With r²SCAN, we obtain for BAs (F-43m) (in shear on (110) along [001], other stresses relaxed) an elastic strain energy per atom at a shear strain of 21% of 281.5 meV/atom, an elastic strain energy per atom at a shear strain of 23.6% of 347.1 meV/atom, an elastic strain energy per atom at a shear strain of 24.5% of 368.6 meV/atom, an elastic strain energy per atom at a shear strain of 26.2% of 410.9 meV/atom and an elastic strain energy per atom at a shear strain of 28% of 407.0 meV/atom.
With PBEsol ΔSCF on r2SCAN+rVV10 geometries, we obtain for an O atom (in BrHOSb; bonded to H and Sb; accepting an H bond from O, donating an H bond to O) of the adsorbed product of the step O-SbBr2* + H2O → O-SbBr(OH)* + HBr (earlier: SbBr3 binds at O-H and loses Br as HBr) on α-cristobalite SiO2(101) with 4.9 Q³ silanols/nm² (0.61 nm⁻² coverage) (remark: its lab check passed, but had no case like this; the product may have lower forms; less sure, as electrons probably drifted into a level that the hole pulls down) an O 1s BE (vs. E_vac of the adsorbate-free surface, one-point calibration to experiment) of 537.85 eV and a ΔBE(O 1s) vs. the substrate peak of -0.09 eV.
Calculations on a nitrogen–titanium defect pair (N_O–Ti_Zr) in m-ZrO2 (charge 0, spin 1/2, on the O site with 3 Zr at a mean 2.09 Å, about C1 symmetry, nucleus: Zr with 6 O at 2.03 to 2.28 Å and 1 N at 2.24 Å, 2.24 Å from the atom with the most spin) with r2SCAN on HSE06 geometries (remark: not checked against measurements; this charge is never the stable one) yield a ⁹¹Zr quadrupole coupling constant C_Q of -28.0 MHz.
Calculations on a surface Hf atom (bonded to 6 O, and to O of the adsorbate; 4.0 Å below the adsorbate-free surface's top heavy atom) beside intact adsorbed acetylacetone (enol) on amorphous HfO2 with a surface fluorine density of 6.7 nm⁻² (0.84 nm⁻² coverage) with PBEsol ΔSCF on r2SCAN+rVV10 geometries (remark: its lab check passed, but had no case like this; one small patch, and a learned potential made the glass; the surface is metastable, as it has a lower form; its calibration, in a metal, may not carry over; less sure for a transition metal in a compound) yield a Hf 4f7/2 BE (vs. E_vac of the adsorbate-free surface, one-point calibration to experiment) of 21.58 eV.
Calculations on an O atom (bonded to 3 Hf at 2.00 to 2.12 Å; 2.6 Å from the defect's centre; 4.5 Å into the amorphous HfO2 from the SiO2/HfO2 interface nearest the channel's upper face) at an O vacancy (charge +2; 3.5 Å into the amorphous HfO2 from the SiO2/HfO2 interface nearest the channel's upper face) in a stack of Si(001)/SiO2/HfO2 stack with r2SCAN ΔSCF on HSE06 geometries (remark: atoms' shifts narrowly missed their lab check; one small model of the interface; atoms move off their sites; the defect has rebonded away from its first site; a final state kept from drawing electrons into an empty level) yield an O 1s BE shift vs. the same atom without the defect of 0.11 eV.
Calculations on the reaction MoH2(EtCp)2* → MoH2(cyclo[C(CH2CH2)CHCHCHCH])(EtCp)* + H* on Mo(110) precovered with 9.1 NH per nm² (1.75 nm² cell) with rev-vdW-DF2 (remark: this method missed its lab check on clean surfaces' barriers; the layer rearranges into a higher form than its reference, and a lower one may exist; an adsorbate's ring lies on the surface, and has nearly left its metal; the layer has a lower arrangement that the search missed; the program warned about an electronic state) yield a transition-state energy relative to the adsorbed reactant of 1.15 eV.
With HSE06 + transition-state theory with a kT/h prefactor, we obtain for Si dangling bond back-bonded to two Si and one O near the SiO2/Si(001) interface (1.2 Å into the Si from interface 1, total charge 0, reaction: Si-H → bare Si + H on a nearby anion) (remark: one path at one site in one model; the products have a lower arrangement; this method missed its lab check) a decadic logarithm of the ZPVE-corrected rate constant of the reverse reaction in s⁻¹ at 125 °C of 10.0 and a decadic logarithm of the ZPVE-corrected rate constant of the reverse reaction in s⁻¹ at 400 °C of 11.4.
Calculations on the reaction Si-C + CH3OH → Si-OCH3 + H-C of one molecule with one Si-C bond in amorphous Si42C10O64 cell representing H-free SiOC with 9 at.% C (at a representative 1.95 Å Si–C bond, with the attacked Si coordinated by 2 O and 2 C, and the leaving C by 4 Si at 96°, 103° and 127° to that bond) with PBE0-D3(BJ) on r2SCAN+rVV10 geometries (remark: the same calculation in r2SCAN+rVV10 missed its lab check on reaction energies; the glass is a bond-switching model) yield an E(product) − E(empty glass) − E(free molecule) of 0.71 eV.
Calculations on a silicon–titanium defect pair (Si_Al–Ti_Al) in AlN (charge +1, spin 1/2, about C1 symmetry, nucleus: Al with 4 N at 1.88 to 1.90 Å, 3.02 Å from the atom with the most spin) with PBEsol on HSE06 geometries (remark: the sign means little, as η is near 1) yield an aluminum-27 nuclear quadrupole coupling eQV_zz/h of 2.73 MHz.
With optB86b-vdW on r2SCAN geometries, we obtain for beryllium diffusion by exchange with a vacancy in tetragonal Ti2CN (I4_1/amd, tetragonal) (ordered compound, not a random alloy, X_Ti–V_Ti pair (X = migrating atom)) (remark: the same calculation in r2SCAN missed its lab check; diffusion in real samples may be far faster) an activation energy for diffusion including the vacancy formation energy relative to bulk titanium of 9.25 eV.
With binary-encounter-Bethe (BEB) theory on G0W0 levels//ωB97X-D3(BJ), we obtain for gaseous MoCl(NMe2) (name: chloro(dimethylamido)molybdenum) (remark: not checked against measurements) a peak electron-impact total ionization cross section (TICS) of 18.4 Å² and a position of the maximum in the electron ionisation cross-section of 69 eV.
With r2SCAN+rVV10, we obtain for an O atom (bonded to S, and to Ru of the surface) of intact adsorbed SO2 on (2×2)-O/Ru(0001) (0.25 ML, hcp hollow) (0.99 nm⁻² coverage) an interatomic distance between bonded O and S atoms of 1.54 Å, an oxygen–ruthenium bond distance to the surface of 2.14 Å and a vertical offset Δz from the highest non-H atom of the pre-adsorption surface of 0.9 Å.
With r2SCAN on HSE06 geometries, we obtain for N on O's site next to interstitial H in hexagonal La2O3 (P-3m1) (charge +1, spin 1/2, on the O site with 6 La at a mean 2.73 Å, about C1 symmetry, nucleus: La with 6 O at 2.30 to 2.78 Å and 1 N at 2.78 Å, 2.78 Å from the atom with the most spin) (remark: this charge is never the stable one; the isotropic part lacks core polarization) an isotropic hyperfine constant a_iso of ¹³⁹La of 18.2 MHz and an axial component T of the ¹³⁹La A-tensor (A∥ = a_iso + 2T) of 21.3 MHz.
Calculations on an O atom (bonded to 3 Al at 1.76 to 1.89 Å; 2.7 Å from the defect's centre; 2.4 Å into the amorphous Al2O3 from the interface) at an O vacancy (charge +2; 2.0 Å into the amorphous Al2O3 from the interface) in a stack of a-Al2O3/a-InGaZnO4 stack with HSE06 ΔSCF (remark: atoms' shifts narrowly missed their lab check; one small model of the interface; includes a wider rearrangement of the stack) yield a ΔBE(O 1s) vs. the interior mean of defect-free amorphous Al2O3 of -0.01 eV.
With r²SCAN, we obtain for a carbon–vacancy defect pair (C_N–Va_N) in beta-Si3N4 (P6_3/m, hexagonal) (3-fold Si-coordinated N site (mean distance 1.74 Å) and 3-fold Si-coordinated N site (mean distance 1.74 Å), total magnetic moment 1 μB for q = -1 and 0 μB for q = -2, metastable configuration for q = -1) (remark: the pair isn't bound at some charges; such barriers missed their lab check, and real ones can be far lower) a classical barrier to electron trapping by the defect in charge state -1, from configuration-coordinate curves of 0.31 eV, a Marcus electron-capture barrier, q = -1 of 0.31 eV and a Marcus-theory energy barrier to hole capture, initial charge -2 of 1.15 eV.
With ωB97X-D3(BJ), we obtain for an intermediate of the gas-phase ligand exchange Ir(acac)(CO)2 + GeH4 → IrH(CO)2 + GeH3OC(CH3)(CHC(CH3)(O)) (singlet, whose only reacting bonds are the old Ir-O and the new Ir-H, off the path; acac: acetylacetonate) a r_Ge–O (bond formed during the reaction) of 3.09 Å and a Mayer bond order (MBO) of the Ge–O bond created during the reaction of 0.00.
With HSE06-D3//r2SCAN+rVV10, we obtain for adsorbed RuO4 on the clean p(2×2)-reconstructed Si0.5Ge0.5(100) surface with buckled dimers (coverage 0.82 per nm², reacted: split into RuO (on Ge and Si), 2 × O (on Ge and Si) and O (on Si), 3 Ru-O bonds opened) (remark: the same calculation in r2SCAN+rVV10 missed its lab check; one random arrangement of the alloy; other products may be lower) a ΔE_ads, reactive, from the gas phase (exothermic < 0) of -8.11 eV.
Calculations on an O atom (bonded to 3 In and 1 Ga; 3.42 Å from the defect) at interstitial H (charge +1; as a hydroxyl; nearest metals Zn at 2.2 Å, In at 2.4 Å, In at 2.6 Å, Ga at 2.6 Å and In at 2.9 Å) in amorphous multicomponent oxide with In, Ga and Zn cations in a mole ratio of 3:1:1 with r²SCAN (remark: such values missed their lab check; a learned potential made the glass) yield a ¹⁷O quadrupole coupling constant (C_Q) of -2.65 MHz and a quadrupolar asymmetry parameter η_Q of 0.88.
With r²SCAN, we obtain for polar orthorhombic (Pca21) Hf0.5Zr0.5O2 with Mg on 6.25% of the cation sites and W on 6.25% of the cation sites (stress-free, one quasi-random Hf14Zr14Mg2W2O64 cell, uniform polarization reversal with the polar and spacer layers swapping roles) (remark: the same calculation in r2SCAN+rVV10 missed its lab check; another path to the same state is lower; real films switch at far lower fields) an intrinsic E_c from the steepest slope of the path (forward) of 15.8 MV/cm and an E_c,int from the path's maximum slope, backward direction of 9.2 MV/cm.
Calculations on niobium replacing gallium (Nb_Ga) in cubic ordered Ga0.875Al0.125As (F-43m, cubic) (ordered alloy, Wyckoff position 4a, coordinated by 4 As at an average distance of 2.46 Å) with HSE (remark: spin-orbit coupling matters here, and is left out; less sure for a partly filled d or f shell) yield a (0/+) CTL above the VBM of 0.33 eV and a (0/+) CTL below the CBM of 1.15 eV.
With DD-r2SCAN, we obtain for molybdenum replacing gallium (Mo_Ga) in monoclinic Ga2O3 (Ga site with O coordination number 6 and average bond distance 2.00 Å, supercell moment 1 μB for charge +2, 2 μB for charge +1) (remark: the carrier changes its orbital on the way; such barriers missed their lab check, and real ones can be far lower) a Marcus electron-capture barrier, q = +2 of 0.89 eV.
With rev-vdW-DF2 with HSE06 band edges, we obtain for Br on S's site in Zn4SeS3 (P-43m) (an ordered alloy, with the pure elements as reservoirs) (remark: not checked against measurements) a defect formation energy with E_F halfway between the VBM and CBM of 0.63 eV and a ground-state defect charge for E_F − E_V = E_g/2 of 1 e.
Calculations on a free-standing (110) film of 6 cation layers cut from rutile (P42/mnm) SnO2 (2×1 cell, bare, doped with 2 Ga for Sn and 1 O vacancy per 43 Å² cell, dopants in the middle layers) with r2SCAN+rVV10 (remark: not checked against measurements) yield a mean effective coordination number (ECoN) of Ga of 5.0, a mean distance from Ga to its bonded neighbours of 1.934 Å, a mean Bader charge q_B of gallium of 1.97 e, a minimum Ga–Ga separation of 2.83 Å, a min. V_O–Ga spacing of 2.34 Å and a bond-vector change averaged over bonds far from the dopants of 0.03 Å.
Calculations on Cl substituting for Al at the Σ3 (112)[1-10] symmetric tilt grain boundary of L1₂ Al3Sc (solute coverage of 0.61 nm⁻²) with PBEsol + Landauer transport (remark: the same calculation in r2SCAN missed its lab check on pure metals' clean boundaries; may not be converged) yield a segregation-induced change in GB specific resistance of 0.1 fΩ m², a resistance–area product (RA) of 1.83 fΩ m², an electron reflection coefficient R (mean) of 50.9 % and a Landauer G/A of 0.2773 ×10¹⁵ S/m².
With HSE06 on r2SCAN geometries, we obtain for a Zn atom (bonded to 5 O; 3.32 Å from the defect) at an O vacancy holding one H (charge -1; as H on metal; the missing O was bonded to 1 In and 3 Zn; nearest metals In at 1.7 Å, Zn at 1.9 Å, Zn at 2.0 Å, Zn at 2.2 Å and Zn at 3.1 Å) in amorphous oxide of In and Zn in the atomic ratio 1:3 (remark: such values missed their lab check; a learned potential made the glass; it may ionize in a larger cell; metals trap two of the electrons, and in HSE06 such forms are almost never as stable as charge +1) a ⁶⁷Zn quadrupole coupling constant (C_Q) of -12.4 MHz.
Calculations on the reaction Ir(cod)(Cp)* → Ir(cyclo[CCHCHCHCH])(cod)* + H* on Ir(211) precovered with 7.7 CO per nm² (1.82 nm² cell, cod: 1,5-cyclooctadiene) with harmonic transition-state theory on RPBE//rev-vdW-DF2 (remark: the saddle has no imaginary mode on a rigid slab; the barrier may be too low, as DFT didn't follow the whole path; any barrier to entering the layer is left out; may be too fast, as any rise to the separated fragments isn't counted) yield a decadic logarithm of the reactive sticking coefficient at 300 °C in the absence of blocking by the layer of -22.3.
Calculations on a Zn atom (bonded to 4 O; 2.96 Å from the defect) at interstitial H (charge -1; as H on metal; nearest metals Ga at 1.6 Å, Ga at 2.7 Å, Zn at 2.8 Å, Zn at 3.0 Å and Ga at 3.0 Å) in amorphous Ga-Zn oxide (Ga:Zn = 2:1) with r²SCAN (remark: such values missed their lab check; a learned potential made the glass; usually not the lowest form at this charge; includes a lasting rearrangement of the glass) yield a ⁶⁷Zn quadrupole coupling constant (C_Q) of 27.3 MHz and a quadrupolar asymmetry parameter η_Q of 0.24.
With rev-vdW-DF2, we obtain for SiH2CH3 adsorbed on Si-terminated Mo3Si(110) with 8.9 × 10¹⁴ atoms/cm² of predeposited Si (supercell area of 1.35 nm²) a shortest silicon-silicon bond from adsorbate to surface of 2.35 Å, a d_C–H of the adsorbed species of 1.10 Å, a d_C–Si of the adsorbed species of 1.88 Å and a d_Si–H of the adsorbed species of 1.50 Å.
Calculations on CdTe:Al (F-43m, N_Al = 9.0×10²⁰ cm⁻³, 6.25% of Cd sites) (neutral dopants in a periodic supercell, lattice constants fixed at the undoped r2SCAN+rVV10 values, without SOC) with LAK on r2SCAN geometries (remark: not checked against measurements; the sampled k-points may miss some valleys) yield an E_F relative to the CB edge (undoped host, equal number of excess electrons, jellium countercharge) of 1.094 eV.
With RPBE//r2SCAN+rVV10, we obtain for the reaction Ga* + 3 F* + C2H6(g) → GaF2(C2H5)(g) + HF(g) at the added Ga atom (originally bonded to 6 F) on GaF3(01-12) with a single GaF3 unit added (2.01 nm² supercell) (remark: r2SCAN+rVV10 missed its lab check on which materials etch) a net reaction energy per atom removed of 1.50 eV.
Calculations on off-center N_Ni paired with off-center O_Ni in orthorhombic NiSi (Pnma, orthorhombic) (MnP structure, supercell of 96 lattice sites, interatomic distance 3.24 Å, site-to-site distance 3.34 Å, 1 shared host neighbour(s), N bonded to 3 Si and 1 Ni, O bonded to 3 Si) with r²SCAN (remark: not checked against measurements; may include binding to the vacancies beside the guests; the interaction reaches far, so further shells and periodic images may matter) yield a pair binding energy (positive when binding is favorable) of -0.440 eV.
Calculations on the reaction Rh(C2H4)2(acac)* → Rh(C2H4)(acac)* + C2H4* on Rh(111) precovered with 23.5 B per nm² (1.57 nm² cell, acac: acetylacetonate) with r2SCAN+rVV10//rev-vdW-DF2 (remark: the same calculation in rev-vdW-DF2 missed its lab check on clean surfaces' barriers; the layer has a lower arrangement that the search missed; the surface itself rearranges; the search may have missed a lower arrangement of the layer; the slab's lower magnetic state isn't used) yield a transition-state energy referenced to the vapor-phase reactant of -1.85 eV.